DFT results

r2SCAN-L gives Bi1 Ni1 Rh1 Sb1 Sr1 [No. 129] (+6.75% shear strain between [100] and [001]) a N(E) within ~0.2 eV of E_F of 0.660 states/eV per atom.